First-principles data

1. tetragonal BiF₄Rb (P4/mmm): PET-MAD, harmonic (on a structure that the potential relaxed and DFT didn't) lowest optical phonon at Γ (negative if imaginary) by a learned potential -15 cm⁻¹, highest phonon at Γ without the LO shift by a learned potential 369 cm⁻¹, lowest phonon among the waves that double the cell (negative if imaginary) by a learned potential -26 cm⁻¹, most imaginary phonon (negative, or 0 if there is none) by a learned potential -26 cm⁻¹, top of the phonon spectrum by a learned potential 416 cm⁻¹
2. K6Gd4O9 (P2/m): a learned potential, harmonic, on a structure that the potential relaxed and DFT didn't lowest optical phonon at Γ (negative if imaginary) by a learned potential 35 cm⁻¹, highest phonon at Γ without the LO shift by a learned potential 485 cm⁻¹, lowest phonon among the waves that double the cell (negative if imaginary) by a learned potential 16 cm⁻¹, most imaginary phonon (negative, or 0 if there is none) by a learned potential 0 cm⁻¹, top of the phonon spectrum by a learned potential 505 cm⁻¹, mean phonon frequency by a learned potential 233 cm⁻¹